Computed values

According to DFT-r2SCAN, monoclinic SnPbGe3Si3 (Pm) has a volume per atom of 25.1 Å3/atom.
According to DFT (LDA), orthorhombic InGa3NP2As (Pmm2) (-3% biaxial strain in the (001) plane) has a volume per atom of 18.4 Å3/atom.